BaLu2Se4 [Pnma] by DD-RSH-CAM with spin-orbit coupling → computed excess of the least direct gap over the band gap by DD-RSH-CAM 0.00 eV
ordered AlSb0.2As0.8 [I-4, no. 82] by DD-RSH-CAM with spin-orbit coupling → computed excess of the least direct gap over the band gap by DD-RSH-CAM 0.50 eV
Y3BiO6 [R-3, no. 148] by DD-RSH-CAM with spin-orbit coupling → computed excess of the least direct gap over the band gap by DD-RSH-CAM 0.00 eV
Cs2CaMgCl6 [Fm-3m, no. 225] by DD-RSH-CAM with spin-orbit coupling → computed excess of the least direct gap over the band gap by DD-RSH-CAM 0.00 eV
ScAlSe3 [Pnma, no. 62] by DD-RSH-CAM with spin-orbit coupling → computed excess of the least direct gap over the band gap by DD-RSH-CAM 0.02 eV
InAlWO6 [P321, no. 150] by DD-RSH-CAM with spin-orbit coupling → computed excess of the least direct gap over the band gap by DD-RSH-CAM 0.00 eV
chalcopyrite zinc tin phosphide [I-42d, no. 122] by DD-RSH-CAM with spin-orbit coupling → computed excess of the least direct gap over the band gap by DD-RSH-CAM 0.00 eV
Be3B13N15 [R3m, no. 160] by DD-RSH-CAM → computed excess of the least direct gap over the band gap by DD-RSH-CAM 0.02 eV
RbZnAlF6 [Pnma, no. 62] by DD-RSH-CAM with spin-orbit coupling → computed excess of the least direct gap over the band gap by DD-RSH-CAM 0.00 eV
Ag4Hg3Sn2Se9 [P1, no. 1] by DD-RSH-CAM with spin-orbit coupling → computed excess of the least direct gap over the band gap by DD-RSH-CAM 0.00 eV
CuAl3PN5 [C222_1, no. 20] by DD-RSH-CAM with spin-orbit coupling → computed excess of the least direct gap over the band gap by DD-RSH-CAM 0.72 eV
BaPbS2 [Amm2, no. 38] by DD-RSH-CAM with spin-orbit coupling → computed excess of the least direct gap over the band gap by DD-RSH-CAM 0.00 eV